Computed values

Task: estimate the ωB97M-V/SMD//B3LYP-D4 result for the second transition state in the aqueous cleavage of the Zr-O bond of ZrF3-OZr(OH)3 (a cluster model of ZrO2) by HCl (3 further explicit waters, etchant at 1 mol/L, its parts already together, a path on which the metal first binds the new group; at this point: Zr-O breaks).
Answer: Zr-O WBO (bond to leaving group) 0.06, intrinsic atomic orbital (IAO) charge on the Zr center 1.82 e and q_IAO(leaving O) -0.84 e

Task: estimate the B2GP-PLYP-D3(BJ)//ωB97X-D3(BJ) result for gaseous B2(OH)4 (name: tetrahydroxydiboron).
Answer: vertical ionization energy 10.87 eV

Q: What does RPBE give for Ta at the coincidence interface of Cu(111) with N-terminated WC-type TaN(0001) (one solute atom per 0.66 nm², matched at 4:3 surface cells, rotated by 30°, TaN strained by -0.6% and -0.6%) (remark: not checked against measurements; an idealized interface, with no sites tried inside the TaN; the two sides sheared, so it depends on the coverage)?
A: The energy change on moving the solute from a substitutional site in bulk Cu to the most stable segregation site is -3.02 eV.

Q: What does scalar-relativistic LDA give for an isolated neutral K–Te atom pair (lowest electronic state found, head-on collision, vs. center-of-mass energy) (remark: not checked against measurements)?
A: The minimum interatomic separation R_min in a collision at 1 eV is 2.111 Å, the minimum interatomic separation R_min in a collision at 3 eV is 1.983 Å, the minimum interatomic separation R_min in a collision at 10 eV is 1.737 Å, the minimum interatomic separation R_min in a collision at 30 eV is 1.454 Å, the minimum interatomic separation R_min in a collision at 100 eV is 1.145 Å and the minimum interatomic separation R_min in a collision at 300 eV is 0.856 Å.

Task: estimate the HSE06 (relaxed in HSE06) result for the N dopant at the O site of amorphous In-Ga-O with cation ratio In:Ga = 3:1 (on a threefold-coordinated O site with Ga (1.81, 1.99 Å) and In (2.10 Å) neighbors in the pristine host) (remark: a learned potential made the glass; not checked against measurements, and a related check on crystals missed; the RPA puts such levels lower in energy; one site in one model; includes a lasting rearrangement of the glass).
Answer: transition level (+1/−1) below Ec 0.38 eV

Q: What does r2SCAN+rVV10 give for the reaction MoF6 → MoF5* + F* (opening one of the surface's Si-O bonds) on model SiOCH: methylated a-SiO2, 2.8 Si-CH3 nm⁻², 1.4 OH nm⁻² (lateral cell area: 1.45 nm²) (remark: one patch of a glass that a learned potential made; the slab may have a lower form)?
A: The bond distance of the new Mo-O bond in the final state is 1.85 Å and the bond distance of the new F-Si bond in the final state is 1.59 Å.

Q: What does r2SCAN+rVV10 give for an S atom (in a molecule with no bond to the surface; bonded to 3 F) of intact adsorbed SF4 on amorphous Al2O3 surface with OH at an areal density of 7.2 nm⁻² (adsorption density 0.90 nm⁻²) (remark: one small patch, and a learned potential made the glass; the surface is metastable, as it has a lower form; partly dissociated, with a bond stretched by over 18%; at best metastable, as a reacted form is lower)?
A: The shortest S–F bond length is 1.55 Å, the max. S-F bond distance is 1.57 Å and the height above the topmost non-hydrogen atom of the adsorbate-free surface is 0.4 Å.

Q: What does ωB97M-V//ωB97X-D3(BJ) give for gaseous ZrCp(OH)2 (name: (cyclopentadienyl)dihydroxozirconium)?
A: The proportion of Zr 4d character in the vertically ionised molecular orbital is 72 %, the proportion of Zr 5s character in the vertically ionised molecular orbital is 20 %, the proportion of C 2p character in the vertically ionised molecular orbital is 4 % and the RMS radius of the vertically ionized orbital is 1.6 Å.

Q: What does HSE06 on r2SCAN geometries give for an O atom (bonded to 1 In and 2 Ga; 2.69 Å from the defect) at an O vacancy (charge +2; the missing O was bonded to 2 Ga and 1 Zn; nearest metals Ga at 1.7 Å, Zn at 1.9 Å, Ga at 1.9 Å, Zn at 3.3 Å and In at 3.3 Å) in a-InGaZnO (In:Ga:Zn = 1:1:2) (remark: such values missed their lab check; a learned potential made the glass; the structure isn't a minimum in HSE06; includes a lasting rearrangement of the glass)?
A: The ¹⁷O C_Q is 6.40 MHz.

Q: What does ωB97M-V//ωB97X-D3(BJ) give for gaseous GeH3(SiH3) (name: (silyl)germane) (remark: not checked against measurements)?
A: The IE_ad is 9.42 eV.

Task: estimate the r2SCAN-D4//ωB97X-D3(BJ) result for the gas-phase dissociative ionization e⁻ + Te(NMe2)2 → Te(NMe2) + NMe2⁺ + 2 e⁻ (remark: not checked against measurements; a ground state's spin is unsure; the ion is taken intact, though it has a lower isomer).
Answer: thermochemical reaction threshold ΔE(0 K) 10.08 eV

Task: estimate the CCSD(T)//PBE0-D3(BJ) result for the gas-phase reaction GeH3(OEt) → GeH2 + EtOH (remark: not checked against measurements).
Answer: one-step activation enthalpy at 298 K 232.7 kJ/mol

Task: estimate the PBE0-D3(BJ)//ωB97X-D3(BJ) result for the gas-phase dissociative ionization e⁻ + Si(allyl)H3 → Si(allyl)H2⁺ + H + 2 e⁻ (remark: not checked against measurements).
Answer: thermochemical reaction threshold ΔE(0 K) 10.18 eV

Task: estimate the r2SCAN+rVV10 result for the reaction [C7H5O]* + MoCl5 → Cl* + [C7H5O]MoCl4* at a full inhibitor layer of benzaldehyde (bound by benzaldehyde → C7H5O* + ½ H2; 2.0 per nm²) on bare W(110) (1.48 nm² cell).
Answer: net Bader charge of the reacting W atom at the TS 0.27 e, net Bader charge of the reacting O atom at the TS -1.18 e, net Bader charge of the reacting Mo atom at the TS 2.07 e and net Bader charge of the reacting Cl atom at the TS -0.55 e

Q: What does HSE06 give for Cu(Hf) in monoclinic HfO2 (charge -1, spin 1, about C1 symmetry, nucleus: O with 1 Cu at 2.12 Å and 3 Hf at 2.13 to 2.23 Å, 2.12 Å from the atom with the most spin) (remark: the ground state is unsure)?
A: The isotropic ¹⁷O hyperfine constant A_iso is -21.9 MHz, the electron–nuclear dipolar coupling constant T for ¹⁷O (A∥ = A_iso + 2T) is -8.52 MHz, the ¹⁷O CQ is -2.70 MHz, the EFG asymmetry parameter η is 0.18, the local spin population from Voronoi analysis is 0.095 electrons and the s contribution to the site's PAW-sphere spin magnetisation is 0.006 electrons.

Q: What does r2SCAN + T-matrix and Boltzmann transport give for Zn(Ga) in GaSb (1×10²⁰ cm⁻³ of defects in the -1 charge state, neglecting phonon-carrier scattering) (remark: this method missed its lab check on dopants that give free carriers)?
A: The lattice thermal conductivity κL at 300 K in the mass-only approximation for defect scattering is 36.2 W/(m K).

Q: What does RPA@PBEsol//r2SCAN+rVV10 give for NH3 adsorbed on a bare Cu2O(111) slab (molecular adsorption, coverage 0.81 nm⁻²)?
A: The binding energy to the surface (negative if bound) is -1.61 eV.

Task: estimate the a collision-limit estimate on r2SCAN-D4//PBE0-D3(BJ) result for the gas-phase reaction [Ga(OEt)3]2 → 2 Ga(OEt)3 (remark: not checked against measurements).
Answer: log10 of the upper limit to the high-pressure-limit rate constant (s⁻¹) at 200 °C -3.0, log10 of the upper limit to the high-pressure-limit rate constant (s⁻¹) at 300 °C 0.9 and log10 of the upper limit to the high-pressure-limit rate constant (s⁻¹) at 400 °C 3.7

Task: estimate the scalar-relativistic r2SCAN result for an isolated neutral K–Zr atom pair (lowest unrestricted SCF solution located).
Answer: S² expectation value at an internuclear distance of 1.2 Å 8.76, S² expectation value at an internuclear distance of 1.3 Å 3.76, S² expectation value at an internuclear distance of 1.4 Å 3.87, S² expectation value at an internuclear distance of 1.5 Å 3.77, S² expectation value at an internuclear distance of 1.6 Å 3.77 and S² expectation value at an internuclear distance of 1.8 Å 3.78

Q: What does optB88-vdW//r2SCAN+rVV10 give for tricarbonyl(2,3-dimethylbutadiene)ruthenium adsorbed on a full inhibitor layer of (dimethylamino)trimethylsilane (bound by SiMe3(NMe2) → SiC5H14N* + ½ H2; 1.9 per nm²) on bare (0001) face of ruthenium (lateral cell area: 1.57 nm²) (remark: not checked against measurements; it binds more strongly between the inhibitors)?
A: The adsorption energy of the intact molecule, negative when bound is -0.66 eV.

Q: What does RPBE//r2SCAN+rVV10 give for the reaction OH(surface) + HF(g) → F(surface) + H2O(g) on rearranged hydroxyl-terminated (OH) hexagonal La2O3(0001) slab in which F atoms replace 7.5 OH groups per nm² (lateral cell area of 1.20 nm²) (remark: not checked against measurements)?
A: The average reaction energy from zero to this coverage is -0.87 eV and the avg. reaction energy, initial coverage 5.0 nm⁻², final coverage as stated is -0.81 eV.

Task: estimate the CCSD(T)//ωB97X-D3(BJ) result for the gas-phase dissociation nPrCHO → CH3CH2CHCHO + H (parent molecule: butanal) (remark: not checked against measurements).
Answer: bond cleavage energy at 0 K 3.85 eV

Task: estimate the r2SCAN+rVV10 result for SO2 adsorbed on bare Ge(100), with buckled dimers (p(2×2)) (coverage 0.78 per nm², intact).
Answer: surface deformation energy 0.54 eV, ΔE_def of the adsorbate 0.71 eV, interaction energy between the distorted adsorbate and distorted surface -2.71 eV, non-local dispersion part of the adsorption energy -0.20 eV, change in zero-point energy upon adsorption 0.03 eV and harmonic wavenumber of the highest-frequency adsorbate mode 1071 1/cm

Q: What does B2GP-PLYP-D3(BJ)//ωB97X-D3(BJ) give for the gas-phase dissociative electron attachment e⁻ + Ga(CH2Ph)Cl2 → Ga(CH2Ph)Cl⁻ + Cl (remark: not checked against measurements)?
A: The thermochemical reaction threshold ΔE(0 K) is 2.07 eV.